Computed values

polar o-HfO2 with 25% of the cations replaced by Zr, zero stress, single Hf24Zr8O64 SQS, lowest-energy unconstrained switching path found, 32 f.u. reversed by HSE06 on r²SCAN+rVV10 geometries (remark: not checked against measurements) -> switching barrier Eb 70.0 meV per formula unit
amorphous indium gallium zinc oxide with an atomic ratio of In:Ga:Zn = 1:3:2, O atom (bonded to 2 Ga and 1 Zn; 3.12 Å from the defect) at an O vacancy (charge 0; the missing O was bonded to 1 In, 1 Ga and 1 Zn; nearest metals Zn at 1.5 Å, Ga at 1.6 Å, In at 2.5 Å, Ga at 3.1 Å and Ga at 3.1 Å) by r²SCAN (remark: such values missed their lab check; a learned potential made the glass) -> C_Q (e²qQ/h) of ¹⁷O 4.75 MHz, EFG asymmetry parameter η 0.65
bare TiN(100), bis(tert-butylimido)bis(dimethylamido)molybdenum adsorbed on a full inhibitor layer of aniline (bound by aniline → C6H6N* + ½ H2; 4.5 per nm²), less one molecule per cell,, 1.78 nm² cell by rev-vdW-DF2//r²SCAN+rVV10 (remark: not checked against measurements) -> molecular adsorption energy, E(surface + molecule) − E(surface) − E(molecule) -0.63 eV
CH2CHCHO* + O* → CHCHCHO* + OH* step on the (111) surface of Cu by harmonic transition-state theory on r²SCAN+rVV10//rev-vdW-DF2 (remark: the same calculation in rev-vdW-DF2 missed its lab check on barriers) -> log10 of the forward rate constant in s⁻¹ at 200 °C, per site at unit coverages 2.9, log10 of the forward rate constant in s⁻¹ at 300 °C, per site at unit coverages 4.7, log10 of the forward rate constant in s⁻¹ at 400 °C, per site at unit coverages 6.0, log10 of the site-normalized backward rate constant in s⁻¹ at unit coverages, 300 °C 4.1
dissociative electron capture by gaseous Ga(NH2)3 to form the Ga(NH2)2⁻ anion and neutral NH2 by ωB97M-V//ωB97X-D3(BJ) (remark: not checked against measurements) -> 0 K thermochemical threshold energy 2.35 eV
In- and Nb-codoped o-HfO2 (Pca2₁), In at 3.12% and Nb at 3.12% of the cation sublattice, zero pressure, single Hf30InNbO64 SQS realization, uniform (no nucleation or domain walls) switching via Pbcm with through-plane O displacement past the cations by HSE06 on r²SCAN+rVV10 geometries (remark: not checked against measurements) -> switching barrier Eb 194.4 meV per formula unit
Pd2Al3 (P-3m1), interstitial Al by GGA-PBEsol (remark: not checked against measurements) -> E_f,eff (300 °C, stoichiometric composition) 0.47 eV
the gas-phase dissociative electron attachment e⁻ + Te(SiMe3) → Te⁻ + SiMe3 by CCSD(T)//ωB97X-D3(BJ) (remark: not checked against measurements) -> 0 K thermochemical threshold energy 0.98 eV
aqueous species Ru(C6H4O2)(H2O)4⁺, octahedral, doublet, ligand bound by 2 phenolic O; ligand, in any protonation state: catecholate by ωB97M-V/SMD//B3LYP-D4 with 12 explicit outer waters -> total IAO charge on the outer water molecules 0.41 e
substrate-free Hf0.5Zr0.5O2 film 8 cation layers thick, cut parallel to the (110) plane of the monoclinic P21/c crystal, layered Hf/Zr ordering, 4 adsorbed H2O per face, 38 Å² surface cell by r²SCAN+rVV10 (remark: not checked against measurements; some molecules are loosely bound and turn easily; sensitive to the arrangement of H) -> average cation Bader charge in cation layer 7 (counted from the surface with the higher vacuum level) 2.67 e, average cation Bader charge in cation layer 8 (counted from the surface with the higher vacuum level) 2.68 e
amorphous Ga2O3, O atom (bonded to 3 Ga; 2.90 Å from the defect) at an O vacancy (charge 0; the missing O was bonded to 4 Ga; nearest metals Ga at 1.4 Å, Ga at 2.0 Å, Ga at 2.1 Å, Ga at 2.2 Å and Ga at 3.4 Å) by r²SCAN (remark: such values missed their lab check; a learned potential made the glass) -> C_Q (e²qQ/h) of ¹⁷O 4.83 MHz, EFG asymmetry parameter η 0.56
the aqueous cleavage of the Si-Si bond of Si(SiH3)2F-SiH3 (a cluster model of silicon) by OH⁻, 3 further explicit waters, etchant at 1 mol/L, associative path by PBE0-D3(BJ)/SMD//B3LYP-D4 (remark: this method missed its lab check; the change with temperature is unreliable; rough, as its top isn't a saddle) -> log10 of the per-bond transition state theory rate in s⁻¹ at 80 °C in 1 M etchant 8.1
a 2-atom Sb cluster on monolayer WS2, unreacted with the surface by GGA-PBEsol (remark: the same calculation in r2SCAN+rVV10 missed its lab check) -> energy of the heaped or upright form less the flat-lying form 0.02 eV
amorphous InGaZnO4 of low density (5.24 g/cm³), In atom (bonded to 5 O; 2.31 Å from the defect) at an O vacancy holding one H (charge -1; as H on metal; the missing O was bonded to 1 In, 1 Ga and 1 Zn; nearest metals Ga at 1.8 Å, Zn at 2.1 Å, In at 2.3 Å, Zn at 2.9 Å and Zn at 3.2 Å) by HSE06 on r²SCAN geometries (remark: such values missed their lab check, which had only other elements; a learned potential made the glass; it may ionize in a larger cell; metals trap two of the electrons, and in HSE06 such forms are almost never as stable as charge +1) -> QCC C_Q for In-115 109 MHz
oxygen vacancy near the a-SiO2/a-InGaZnO4 interface, 2.2 Å into the amorphous InGaZnO4 from interface 2, total charge 0, reaction: the O vacancy + H2 → 2 H on its cations by HSE06 + transition-state theory with a kT/h prefactor (remark: one path at one site in one model; not checked against measurements) -> base-10 logarithm of the zero-point-corrected forward rate in s⁻¹ at 125 °C 2.8, base-10 logarithm of the zero-point-corrected forward rate in s⁻¹ at 400 °C 7.1
second transition state in the aqueous cleavage of the Si-Si bond of SiH2(OH)-SiH3 (a cluster model of silicon) by HF, 3 further explicit waters, etchant at 1 mol/L, associative path; at this point: Si-Si breaks by B3LYP-D4/C-PCM -> length of the Si–Si bond to the leaving group 3.503 Å, magnitude of the imaginary wavenumber 48 cm⁻¹
C2H6 on the clean rutile TiO2(110) surface, molecular adsorption, coverage 0.87 nm⁻² by r²SCAN+rVV10 -> adsorbate net charge from Bader analysis 0.03 e, vacuum level shift ΔE_vac due to adsorption -0.34 eV
monoclinic hafnium oxide, Ir on the Hf site, spin magnetic moments of 1 and 0 μB in charge states -2 and -3, respectively by DD-r²SCAN (remark: one charge is never the lowest (negative U)) -> mass-weighted lattice relaxation ΔQ between the -2 and -3 charge states 3.26 amu^½ Å, largest shift in atomic position between the relaxed -2 and -3 charge states 0.17 Å
A15 IrV3, crystal structure from r2SCAN by HSE06 + Boltzmann transport with a constant relaxation time (remark: the same calculation in r2SCAN missed its lab check on Hall coefficients for a constant mean free path; the mean Hall coefficient's sign depends on the scattering that is assumed) -> low-field Hall coefficient R0 at T = 295 K 0.007 ×10⁻¹⁰ m³/C
tetragonal Al3Ru2 (I4/mmm), random vacancies on the Al sublattice, 3.0 defects per 100 lattice sites, i.e. 5% of the Al sublattice, static lattice, directionally averaged by r²SCAN + Kubo-Greenwood on PBEsol geometries (remark: not checked against measurements; over 15% unsure, as the sampled cells differ) -> ρ0 55.5 μΩ cm, concentration-normalised residual resistivity of the defects 18 μΩ cm per % of sites
anatase TiO2 with 1 Zr for Ti in 8 formula units, (001) film at -2% biaxial strain, space group P2, the ideal anatase cell's axes a ≤ b by GGA-PBEsol (remark: the same calculation in PBEsol on the r2SCAN+rVV10 structure missed its lab check; its symmetry isn't settled) -> optical dielectric constant along the a axis 6.49, relative permittivity at optical frequencies for E ∥ b 6.49, c-axis electronic dielectric constant 5.82
gaseous TaCl4(OSiH3), name: tetrachloro(siloxo)tantalum by PBE0-D3(BJ)//ωB97X-D3(BJ) (remark: not checked against measurements) -> first vertical ionization energy 10.50 eV, adiabatic ionization energy 9.67 eV, vertical electron affinity EA_v 1.91 eV, adiabatic electron affinity (AEA) 2.20 eV, vertical detachment energy (VDE) of the anion 2.60 eV
hexagonal AuScSi (P-6m2), crystal structure from r2SCAN by LAK + Boltzmann transport with a constant mean free path (remark: the same calculation in r2SCAN missed its lab check; a component's sign depends on the scattering that is assumed) -> low-field ordinary Hall constant at 295 K for a field applied along the a direction (positive if hole-like) -30.7 ×10⁻¹⁰ m³/C, ordinary weak-field Hall coefficient at 295 K with the field along the c axis (negative for electron-like carriers) 63.5 ×10⁻¹⁰ m³/C, directional mean of the ordinary Hall coefficient for ωcτ ≪ 1 at 295 K (RH < 0 for electrons) 0.732 ×10⁻¹⁰ m³/C
cubic indium arsenide (F-43m), Ta on the In site, charge state +2, free-carrier scattering neglected, defect concentration 1 × 10²⁰ cm⁻³ by PBEsol (partly with r²SCAN force constants) + T-matrix and Boltzmann transport (remark: the same calculation in r2SCAN missed its lab check on dopants that give free carriers; the defect's scattering is probably a little low; the change in the bonds probably reaches beyond the atoms calculated; from a small supercell, whose images affect the defect strongly; the host's gap nearly or wholly closes in this functional) -> average inverse relaxation time for phonon-defect scattering at 0.5 THz 0.28 ns⁻¹, average inverse relaxation time for phonon-defect scattering at 1 THz 17 ns⁻¹, average inverse relaxation time for phonon-defect scattering at 1.5 THz 61 ns⁻¹, average inverse relaxation time for phonon-defect scattering at 2 THz 48 ns⁻¹